First-principles data

r²SCAN run on Hf2MoSb (P4/mmm, no. 123) finished: net spin moment (with spin-orbit coupling) = 0.24 μB per formula unit